According to harmonic transition-state theory on r²SCAN+rVV10//rev-vdW-DF2, CH3CH2OH* → CH2CH2OH* + H* on Mo(110) precovered with 3.6 PF3/nm² (1.12 nm² of surface per periodic cell) (remark: the same calculation in rev-vdW-DF2 missed its lab check on clean surfaces' barriers; any barrier to entering the layer is left out) has a log10 of the reaction probability per collision from the gas (300 °C, if the layer doesn't block it) of 0.0.
At the harmonic transition-state theory on rev-vdW-DF2 level, HCHO* → CH2* + O* on Ru(0001) precovered with 2.0 CH2CHCHCH2/nm² (1.02 nm² of surface per periodic cell) (remark: this method missed its lab check on clean surfaces' barriers; any barrier to entering the layer is left out) shows a log10 of the reaction probability per collision from the gas (300 °C, if the layer doesn't block it) of -0.1.